- Zn3Al5SiSb3Te4 (space group Pm, no. 6), wavelength: 258: hybrid DFT (HSE06) 258 nm refractive index calculated with the HSE06 hybrid functional 3.10, HSE06 birefringence at 258 nm 0.235